Calculated properties

According to SOGGA11, In₂Ga₂N₃Sb (R3m) (at a pressure of 16 GPa) has a volume per atom of 15.2 A^3/atom.
At the SevenNet-l3i5+D3(BJ) (machine-learned potential) level, CsRbHgO₂ (I4mm) shows a volume per atom of 26.7 A^3/atom.
At the rVV10 level, YTeI (Pmmn) shows a volume per atom of 38.4 A^3/atom.
At the r²SCAN+D3(BJ)-ATM level, Y₃Ir₂Au (P4/mmm) shows a volume per atom of 20.8 A^3/atom.
According to rev-vdW-DF2, RbCd₄P₂Bi (R3̄m) has a volume per atom of 29.0 A^3/atom.
At the WC level, CuBiIn4 (P4/mmm) shows a volume per atom of 26.1 A^3/atom.
According to PET-MAD-S 1.6 (machine-learned potential), RbIF2 (P63/mmc) has a volume per atom of 29.0 A^3/atom.
At the DFT (PBEsol) level, GaScInN₃ (Imm2) shows a volume per atom of 11.1 A^3/atom.